Calculated properties

| formula | space group | method | density of states within about 0.4 eV of the Fermi energy [states/eV per atom] |
|---|---|---|---|
| Si2CGe | Pmm2 | r2SCAN-L | 0.088 |